{"formula": "otherwise H-terminated Si(110)", "case": "reaction NH3(g) → NH2* + H* (dissociative adsorption) at two bonded surface atoms (bare Si and bare Si), lateral cell area of 1.25 nm²", "xc": "transition-state theory on rev-vdW-DF2//r²SCAN+rVV10", "remark": "r2SCAN+rVV10 missed its lab check on barriers", "log10 of the rate constant of crossing the barrier in s⁻¹ (from the adsorbed state, 1000 °C)": 9.7}
{"formula": "low-cristobalite SiO2(101) with 4.9 single silanol groups per square nanometre", "case": "reaction O-Hf(NEt2)3* + NH3 → O-Hf(NH2)(NEt2)2* + HNEt2 (co-reactant's ligand exchange; following O-H* + Hf(NEt2)4 → O-Hf(NEt2)3* + HNEt2; the grafted Hf is bonded to one O and one OH of the surface), lateral cell area of 1.63 nm²", "xc": "transition-state theory on r²SCAN+rVV10", "remark": "this method missed its lab check on barriers; a higher saddle may lie on the way; a lower path may exist", "log10 of the rate constant of crossing the barrier in s⁻¹ (from the adsorbed state, 300 °C)": 3.4, "log10 of the rate constant of crossing the barrier in s⁻¹ (from the adsorbed state, 400 °C)": 4.8}
{"formula": "H-terminated Si(001)-(2×1) except at the reaction site", "case": "reaction Ge2H6(g) → GeH3* + GeH3* (dissociative adsorption) at the two atoms of one dimer (bare Ge and bare Ge), lateral cell area of 2.36 nm²", "xc": "transition-state theory on rev-vdW-DF2//r²SCAN+rVV10", "remark": "r2SCAN+rVV10 missed its lab check on barriers", "log10 of the rate constant of crossing the barrier in s⁻¹ (from the adsorbed state, 800 °C)": 9.3, "log10 of the rate constant of crossing the barrier in s⁻¹ (from the adsorbed state, 1000 °C)": 9.7}